| compound | case | method | remark | C_Q (e²qQ/h) of ¹⁷O [MHz] |
|---|---|---|---|---|
| InGaZnO₄ in a low-density amorphous state at 5.53 g/cm³ | O atom (bonded to 2 In and 2 Ga; 2.59 Å from the defect) at an O vacancy holding two H (charge 0; as two H on metals; the missing O was bonded to 2 In and 1 Zn; nearest metals In at 2.0 Å, Zn at 2.1 Å, In at 2.1 Å, Zn at 3.6 Å and Zn at 3.6 Å) | LAK on r²SCAN geometries | such values missed their lab check; a learned potential made the glass | -2.55 |